Calculated properties

| Crystal | Symmetry | Method | Polycrystalline shear wave velocity [km s⁻¹] | Debye temperature from elastic constants [K] |
|---|---|---|---|---|
| AlNiPt | Pnma | r²SCAN | 2.235 | 318.5 |
| As$_3$Cs$_2$K$_2$Mg$_4$Sb | I4mm | HSE | 1.978 | 207.2 |